Calculated properties

With fully quasi-harmonic phonons in HSE06 (with r2SCAN's k-mesh correction), we obtain for LaO4Y [Cm] a full-QHA orientation-averaged linear expansion coefficient αL at room temperature with the HSE06 hybrid functional of 10.2 ppm/°C.

With fully quasi-harmonic phonons in HSE06 (with r2SCAN's k-mesh correction), we obtain for PtZn3 [I4/mmm] a full-QHA orientation-averaged linear expansion coefficient αL at room temperature with the HSE06 hybrid functional of 17.6 ppm/°C.

Calculations on AlGaO4Zn [Imma] with fully quasi-harmonic phonons in HSE06 (with r2SCAN's k-mesh correction) yield a full-QHA orientation-averaged linear expansion coefficient αL at room temperature with the HSE06 hybrid functional of 6.4 ppm/°C.

Calculations on Ga2P4Sr3 [C2/c] with fully quasi-harmonic phonons in HSE06 (with r2SCAN's k-mesh correction) yield a full-QHA orientation-averaged linear expansion coefficient αL at room temperature with the HSE06 hybrid functional of 13.0 ppm/°C.